First-principles data

According to r2SCAN on r2SCAN+rVV10 geometries, a surface Rh atom (bonded to 9 Rh, and to O of the adsorbate; 0.1 Å above the adsorbate-free surface's top heavy atom) beside intact adsorbed iPrOH on bare Rh(111) slab (coverage 1.01 per nm²) has a ground-state Bader charge of Rh of 0.11 e and a final-state Bader charge of Rh, including the core-hole charge of -0.01 e.